First-principles data

Compound & Space group & System & Functional & Result \\
\hline
Sn$_4$Sb$_3$Te & Cmmm, no. 65 & - & r²SCAN & unit-cell edge length a 8.709 angstrom; lattice parameter b 12.33 angstrom; c lattice constant 4.391 angstrom \\
In$_4$Se$_3$S & Pm, no. 6 & - & HSE06+D3 & unit-cell edge length a 6.908 angstrom; lattice parameter b 3.988 angstrom; c lattice constant 8.805 angstrom; density ρ 5.163 g/cm^3; average nearest-neighbour interatomic distance 2.594 angstrom; lattice parameter β (conventional cell) 105.1 ° \\
Zn$_5$Hg$_2$S$_6$Te & R3m, no. 160 & Br$_\text{S}$ (site 2 of 6), 1 out of 18 & r²SCAN & unit-cell edge length a 3.979 angstrom; c lattice constant 70.23 angstrom; average nearest-neighbor distance at the 4-coordinate dopant site 2.951 angstrom; change in cell volume per atom 1.706 % \\
NiCoB & Fdd2, no. 43 & Ga$_\text{Co}$, 1 out of 8 & r²SCAN & unit-cell edge length a 7.839 angstrom; lattice parameter b 9.359 angstrom; c lattice constant 6.135 angstrom; average nearest-neighbor distance at the 4-coordinate dopant site 2.185 angstrom; change in cell volume per atom 2.251 % \\